{"compound": "Au2RhSr8", "space_group": "C2/m", "system": "platinum-on-gold substitution, substitution level 1/6", "method": "DFT-r2SCAN", "density of states within about 0.4 eV of the Fermi level [states/eV per atom]": 0.637}
{"compound": "L12 TiPd3", "space_group": "Pm-3m", "system": "(311) surface, 3.5 Å film", "method": "DFT-r2SCAN", "surface energy [J/m2]": 2.05}
{"compound": "Cs3Ag3P2", "space_group": "R-3m", "system": "Cd substituting for Ag, 1 in 12", "method": "PET-OMat-S (machine-learned potential)", "substitution energy [eV]": 0.32}
{"compound": "Mg2Pb3S4Se (11-20) surface", "space_group": "R-3m", "system": "film 8.0 angstroms in thickness", "method": "DFT-r2SCAN", "remark": "doubtful: the cells may differ in a second way, such as a distortion that only some of them made, so their differences needn't come from the stated change", "surface energy [J/m2]": 0.32}
{"compound": "GaN", "space_group": "P42/mnm", "system": "Mn substituting for Ga, 1 in 16", "method": "DFT-PBEsol", "net spin moment of the cell [μB]": 4, "largest spin moment on one atom [μB]": 3.164}
{"compound": "As2NbSi2Ti", "space_group": "P4mm", "method": "PBEsol+DMFT", "largest lasting moment of a d shell in the paramagnet [μB]": 0.085, "largest instantaneous moment of a d shell [μB]": 1.711}
{"compound": "S3TeVW", "space_group": "P3m1", "method": "r2SCAN+D3(BJ)", "lattice constant a [Å]": 3.263, "lattice constant c [Å]": 25.25}
{"compound": "1T'-TaTe2", "system": "bismuth-on-tellurium substitution (site 3 of 3), substitution level 1/18", "method": "r2SCAN-L", "remark": "doubtful: it includes the strain energy of another functional's geometry", "substitution energy [eV]": 1.34}
{"compound": "BaRhZn2 (11-20) surface", "space_group": "R3m", "system": "film 8.7 angstroms in thickness", "method": "SG4", "work function [eV]": 2.92}
{"compound": "rock-salt CTh (001) surface", "system": "film 7.9 angstroms in thickness", "experiment": "bulk CTh (Fm-3m): band gap = 0 eV (a metal, no gap)", "method": "DFT-HSE06", "calculated band gap [eV]": 0.00}
{"compound": "O4PtSn", "space_group": "Cmmm", "method": "r2SCAN+rVV10", "volume [Å³/atom]": 11.4}
{"compound": "Hf2S5Se3Zr2", "space_group": "Pm", "system": "neutral selenium vacancy defect (site 3 of 3), relative to the pure elements, supercell of 24 atoms", "method": "DFT (LDA)", "remark": "doubtful: it includes the strain energy of another functional's geometry", "defect formation energy [eV]": 3.70}
{"compound": "BeTe5Zn4", "space_group": "Cm", "method": "DFT-PBEsol", "volume [Å³/atom]": 26.8}
{"compound": "CoFe4Ga", "space_group": "P4/mmm", "system": "zinc-on-gallium substitution, substitution level 1/4", "method": "DFT-PBEsol", "density of states within about 0.4 eV of the Fermi level [states/eV per atom]": 0.947, "spin polarisation near the Fermi level [%]": -25.84, "largest spin moment on one atom [μB]": 2.583}
{"compound": "ordered Ta0.375Nb0.625P", "space_group": "Cm", "system": "neutral phosphorus-on-niobium antisite defect (site 2 of 5), 32 atoms per supercell", "method": "DFT-HSE06", "density of states within about 0.4 eV of the Fermi level [states/eV per atom]": 0.249}
{"compound": "O8SrV3 (110) surface", "space_group": "C2/m", "system": "film 4.7 angstroms in thickness", "method": "DFT-HSE06", "ionization energy [eV]": 7.74}